Calculated properties

We ran PBE on a neutral missing S atom (site 1 of 3) in Zn2SSe (space group P3m1, No. 156) (36-atom cell) and found that its mean radial shift ⟨Δr⟩ of the defect's first neighbours (negative if inward) is -0.045 Å and its max. displacement of host atoms is 0.768 Å.
We ran PBE on a neutral missing Ga atom (next to 1 As and 3 Sb) in Ga2AsSb (space group P3m1, No. 156) (36-atom cell) and found that its mean radial shift ⟨Δr⟩ of the defect's first neighbours (negative if inward) is -0.360 Å and its max. displacement of host atoms is 0.392 Å.
We ran PBE on a neutral As-on-In antisite (site 1 of 6) in In3PAsSb (space group Pm) (24-atom cell) and found that its mean radial shift ⟨Δr⟩ of the defect's first neighbours (negative if inward) is -0.023 Å and its max. displacement of host atoms is 0.087 Å.
We ran PBE on a neutral missing N atom (next to 1 In and 5 Sc) in Sc2InN3 (space group I4/mmm, No. 139) (30-atom cell) and found that its mean radial shift ⟨Δr⟩ of the defect's first neighbours (negative if inward) is 0.056 Å and its max. displacement of host atoms is 0.323 Å.